[r²SCAN+rVV10] five-coordinate site of α-AlF3(01-12), reaction Al(CH3)2* + F* → Al vacancy + AlF(CH3)2(g) at a top Al atom (originally bonded to 5 F), 1.92 nm² surface cell (remark: not checked against measurements): desorption energy of the etching product = 3.33 eV